DFT results

a free-standing (011) film of 10 cation layers cut from polar orthorhombic (Pca21) Hf0.5Zr0.5O2, polar axis c, Hf and Zr in alternate planes, bare by r2SCAN+rVV10 (remark: not checked against measurements; includes the effect of the field from its faces' net charge; it may have no barrier to the lower form; only metastable) -> excess normal force per unit width per face along the 5.25 Å cell edge (positive in tension) -2.24 N/m, excess stress per surface transverse to the 5.25 Å cell edge (positive values tensile) 2.79 N/m, absolute excess shear stress per surface along the 5.25 Å lattice vector 1.71 N/m
4H-SiC, O$_{C}$–F$_{i}$ complex, 4H polytype, charge 0, spin 1/2, on the quasi-cubic site of C, about Cs symmetry, nucleus: Si with 4 C at 1.88 to 1.89 Å, 5.0 Å from the atom with the most spin, mean of 2 alike by DD-PBE0 on HSE06 geometries -> spin density integrated over the atom's Voronoi cell 0.007 electrons
elementary step CH$_{2}$CHC(O)CHCHCHCH* + O* → CH$_{2}$CHC(O)CHCHCHC* + OH* on Ni(111) by optB88-vdW//rev-vdW-DF2 (remark: not checked against measurements; close to its periodic image, so may depend on the cell's size) -> reaction energy with each species adsorbed separately 0.20 eV
Si substituting for one Al atom at a depth of 2.5 Å in Al/Sc-terminated Al$_{3}$Sc(111) by r2SCAN+rVV10 on rescaled rev-vdW-DF2 geometries (remark: the same calculation in rev-vdW-DF2 missed its lab check on pure metals) -> substitutional energy of Si at the Al site (μ_Si and μ_Al from the pure solids) 0.03 eV, energy of segregation from the corresponding site 4.9 Å deep to this site (negative if favorable) -0.14 eV
fluorinated m-HfO$_{2}$($\bar{1}$11) with 18.3 F/nm², ligand transfer F* + BBr3 → Br* + BFBr2, which hands Br to a top Hf atom (originally bonded to 5 F and 3 O), 1.31 nm^2 surface supercell by r2SCAN+rVV10 (remark: the starting site has a lower form; the surface is metastable, as it has a lower form) -> r(Br-Hf) at the TS, bond formed 2.58 Å, r(B-F) at the TS, bond formed 1.42 Å, B-Br separation at the saddle point (bond broken in the reaction) 2.53 Å, minimum possible magnitude of the TS imaginary frequency 95 cm^-1
amorphous GaZnO_x (Ga/Zn = 2/1), Ga atom (bonded to 4 O; 3.52 Å from the defect) at interstitial H (charge +1; as a hydroxyl; nearest metals Ga at 2.4 Å, Zn at 2.5 Å, Ga at 2.7 Å, Ga at 2.8 Å and Zn at 2.8 Å) by LAK on r2SCAN geometries (remark: such values missed their lab check; a learned potential made the glass) -> C_Q(⁷¹Ga) 22.4 MHz
Si nitride Si-N scission by HF (SiF$_{3}$-N(SiH$_{3}$)$_{2}$ cluster, aqueous phase), 3 additional explicit water molecules, 1 M etchant, associative mechanism by r2SCAN-D4/SMD//B3LYP-D4 (remark: this method missed its lab check; the change with temperature is unreliable; ωB97M-V's Si-N barriers are far below those from measured etch rates) -> log10 of the Eyring rate constant per bond (s⁻¹) at 80 °C and 1 M etchant 6.8
NiAl [No. 221], hydrogen atoms inserted at random interstitial positions, 11.8 for every 100 atomic sites of the perfect crystal by LDA on PBEsol geometries -> density of states at the Fermi level 0.31 states/(eV atom)